Simulation summary

hexagonal NaBrF₂ (P6₃/mmc), external pressure of 8 GPa / DFT-HSE06 / mean atomic volume: 15 Å³ per atom